[PET-OMat-S (machine-learned potential)] NaLiSe (P4/nmm, #129): V/N = 20 A^3/atom
[r2SCAN+rVV10] NiAuIn2 (P-3m1, #164): V/N = 19 A^3/atom